First-principles data

Al₃Sc in Pm-3m, #221, Mo_Sc, rich limits set by the pure elements or spontaneous vacancies, ignoring other compounds by RPBE on r2SCAN geometries (remark: not checked against measurements) => dissolution energy of Mo from bulk Mo (Al-rich) -0.20 eV, dissolution energy of Mo from bulk Mo (Sc-rich) 1.54 eV
V in Im-3m, #229, Nᵢ, most stable site, N next to 6 V, N taken from NH3 with release of H2 by r2SCAN+rVV10 on rescaled r2SCAN geometries (remark: the same calculation in r2SCAN missed its lab check on heats of solution; run without spin, though r2SCAN would give the crystal moments) => energy of solution ΔE_sol (ZPE not included) -2.41 eV, ZPE-corrected solution energy (ZPE from r2SCAN) -2.82 eV
reduced-density amorphous SiO₂, one NH3 molecule, at one cell's lowest site, centred 2.39 Å from the nearest atom of the undisturbed glass, closest contact N to Si 1.98 Å by rev-vdW-DF2 on r2SCAN+rVV10 geometries (remark: not checked against measurements; the glass is a bond-switching model) => E(host + dissolved gas) − E(host) − E(free gas) -0.73 eV
RuAl in Pm-3m, interstitial O, most stable site, O next to 2 Al and 4 Ru, O taken from H2O with release of H2 by r2SCAN (remark: not checked against measurements) => energy of solution ΔE_sol (ZPE not included) 1.50 eV, solution energy E_sol including zero-point energy 1.28 eV
porous carbon-doped oxide (SiCOH) with a methyl-to-silicon ratio of 2:3 (Si₂₇C₁₈O₄₅H₅₄ supercell), one CO molecule, at one cell's lowest site, centred 2.65 Å from the nearest atom of the undisturbed glass, closest contact O to H 2.78 Å by PBE0-D3(BJ) on r2SCAN+rVV10 geometries (remark: not checked against measurements; the glass is a bond-switching model) => E(host + dissolved gas) − E(host) − E(free gas) -0.22 eV
hydrogenated amorphous silicon carbonitride (SiCN:H) with 21% H (modelled as Si46N32C26H28), one Xe atom, at one cell's lowest site, centred 2.56 Å from the nearest atom of the undisturbed glass, closest contact Xe to H 2.65 Å by rev-vdW-DF2 on r2SCAN+rVV10 geometries (remark: not checked against measurements; the glass is a bond-switching model) => E(host + dissolved gas) − E(host) − E(free gas) -0.34 eV
RuTi in Pm-3m, #221, Co_Ru by RPBE on r2SCAN geometries (remark: not checked against measurements) => Co impurity formation energy, referenced to bulk Co and bulk Ru 0.88 eV
Pt in Fm-3m, #225, Bᵢ, most stable site, B next to 6 Pt, B taken from B2H6 with release of H2 by RPBE on rescaled r2SCAN geometries (remark: the same calculation in r2SCAN missed its lab check on heats of solution; run without spin, though r2SCAN would give the crystal moments) => energy of solution ΔE_sol (ZPE not included) -0.29 eV, ZPE-corrected solution energy (ZPE from r2SCAN) -0.61 eV
Ni in Fm-3m, #225, Nᵢ, ferromagnetic, most stable site, N next to 6 Ni, N taken from N2 gas by RPBE (remark: this method missed its lab check on heats of solution) => energy of solution ΔE_sol (ZPE not included) 1.12 eV, solution energy E_sol including zero-point energy 1.15 eV
NiAl in Pm-3m, #221, Mn_Al, rich limits set by the pure elements or spontaneous vacancies, ignoring other compounds by PBEsol on r2SCAN geometries (remark: not checked against measurements) => dissolution energy of Mn from bulk Mn (Ni-rich) -0.03 eV, dissolution energy of Mn from bulk Mn (Al-rich) 1.09 eV
an extra Cu atom in organosilicate glass (SiCOH) with two methyl groups to three Si, charge 0, mean over cells' lowest sites by r2SCAN+rVV10 on r2SCAN geometries (remark: not checked against measurements; the glass is a bond-switching model) => solution energy relative to bulk Cu 3.44 eV, dissolution energy with respect to a free Cu atom -0.69 eV
phosphorus-doped oxide (PSG) with 1 P per 8 Si (Si₃₂P₄O₇₄ cell), one He atom, at one cell's lowest site, centred 3.04 Å from the nearest atom of the undisturbed glass, closest contact He to O 3.08 Å by r2SCAN+rVV10 (remark: not checked against measurements; the glass is a bond-switching model) => E(host + dissolved gas) − E(host) − E(free gas) -0.05 eV, change in zero-point energy on dissolution 0.01 eV